Simulation summary

N on O's site in hexagonal La2O3 [P-3m1] (net spin 2 μB at charge +3 and 1 μB at charge +2) was studied in HISS (remark: one charge is never the lowest (negative U); such values missed their lab check), where its emission width at 0 K (electron capture at charge +3) equals 0.48 eV.

C on O's site in bixbyite In2O3 [Ia-3] (net spin 0 μB at charge +6 and 1 μB at charge +5) was studied in DD-r2SCAN (remark: it has rearranged away from the named sites; one charge is never the lowest (negative U); an unsure charge correction; the host also self-traps holes; such values missed their lab check), where its emission width at 0 K (hole capture at charge +5) equals 0.43 eV.

The N self-interstitial (N_i) in AlN (net magnetization 1 μB (q = -2), 0 μB (q = -3)) was studied in r2SCAN (remark: one charge is never the lowest (negative U); such values missed their lab check), where its emission width at 0 K (hole capture at charge -3) equals 0.59 eV.

Substitutional Pt on the Mg site (Pt_Mg) in MgO (net magnetization 2 μB (q = 0), 1 μB (q = -1)) was studied in HSE06 (remark: such values missed their lab check), where its emission width at 0 K (hole capture at charge -1) equals 0.69 eV.

Within r2SCAN, the vacancy–Al complex (Vac_C–Al_Si) in 4H-SiC [No. 186] (h site of C, k site of Si, net magnetization 0 μB in the +1 charge state and 1 μB in the 0 charge state, +1 charge state in a metastable structure) (remark: such values missed their lab check) is found to have an emission width at 0 K (electron capture at charge +1) of 0.34 eV and an emission width at 0 K (hole capture at charge 0) of 0.38 eV.

As on Ga's site in CuAu-I ordered InGaAs2 [P-4m2] (net spin 1 μB at charge +1 and 0 μB at charge 0) was studied in HISS (remark: such values missed their lab check), where its emission width at 0 K (hole capture at charge 0) equals 0.11 eV.

Substitutional Mn on the Zr site (Mn_Zr) in baddeleyite (ZrO2) (net magnetization 1 μB (q = +2), 2 μB (q = +1)) was studied in HSE06 (remark: the spin is unsure; may be a broken-symmetry spin state; such values missed their lab check), where its emission width at 0 K (electron capture at charge +2) equals 0.48 eV.

Within HISS, Au on Ga's site in β-Ga2O3 [C2/m] (on the Ga site with 6 O neighbours at a mean 2.00 Å, net spin 0 μB at charge 0 and 1 μB at charge -1) (remark: the host also self-traps holes; such values missed their lab check) is found to have an emission width at 0 K (hole capture at charge -1) of 0.59 eV.

Substitutional Mg on the B site (Mg_B) in h-BN (net magnetization 1 μB (q = 0), 0 μB (q = -1)) was studied in DD-r2SCAN (remark: it has rearranged away from the named sites; such values missed their lab check), where its emission width at 0 K (electron capture at charge 0) equals 0.54 eV and its emission width at 0 K (hole capture at charge -1) equals 0.47 eV.

Within HISS, the vacancy–Al complex (Vac_Zn–Al_Zn) in InGaZnO4 [No. 10] (ordered-cation model, N↑ − N↓ equivalent to 1 μB at q = 0 and 0 μB at q = -1) (remark: one charge is never the lowest (negative U); such values missed their lab check) is found to have an emission width at 0 K (electron capture at charge 0) of 0.52 eV.

The vacancy–Mg complex (Vac_Ga–Mg_Ga) in GaN (overall spin moment 2 μB when the defect charge is 0, 3 μB when it is -1, metastable arrangement when it is 0) was studied in DD-r2SCAN (remark: may be a broken-symmetry spin state; the spin is unsure; such values missed their lab check), where its emission width at 0 K (hole capture at charge -1) equals 0.40 eV.

Substitutional P on the Ge site (P_Ge) in alpha-quartz GeO2 (net magnetization 1 μB (q = 0), 0 μB (q = -1)) was studied in HISS (remark: one charge is never the lowest (negative U); such values missed their lab check), where its emission width at 0 K (hole capture at charge -1) equals 0.54 eV.